tetragonal SrInP [P4/nmm] by HSE12 -> calculated E_gap 0.00 eV